Simulation summary

| crystal | symmetry | system | functional | result |
|---|---|---|---|---|
| W5MoN6 | P3m1 | - | HSE03 | near-Fermi-level density of states (DOS, window half-width ≈ 0.4 eV) 0.584 states/eV per atom |
| NbW3S6Se2 | P-6m2 | neutral vacant tungsten site (site 2 of 2), 36-atom cell | rVV10 | near-Fermi-level density of states (DOS, window half-width ≈ 0.4 eV) 0.303 states/eV per atom |
| Ti2NbMn3 | P4/mmm | - | DFT (r2SCAN) | near-Fermi-level density of states (DOS, window half-width ≈ 0.4 eV) 0.987 states/eV per atom |
| V3WO8 | Immm | - | DFT (r2SCAN) | near-Fermi-level density of states (DOS, window half-width ≈ 0.4 eV) 0.359 states/eV per atom; spin polarization ratio near the Fermi energy 98.77 %; largest local magnetic moment (spin contribution) 1.685 Bohr magnetons |